Calculations on a surface Ru atom (bonded to O and 9 Ru, and to F of the adsorbate; 1.2 Å below the adsorbate-free surface's top heavy atom; one of 3 alike) beside reacted SF4 (split into F3S (on Ru) and F (on Ru)) on Ru(0001) with a quarter monolayer of atomic oxygen adsorbed at hcp hollows in a (2×2) arrangement (0.99 nm⁻² coverage) with r²SCAN+rVV10 (remark: other products may be lower) yield an interatomic distance between bonded Ru and O atoms of 2.02 Å, a shortest Ru–Ru bond of 2.56 Å, a largest bond length d(Ru–Ru) of 2.86 Å and a r(Ru_surf–F_ads) of 2.26 Å.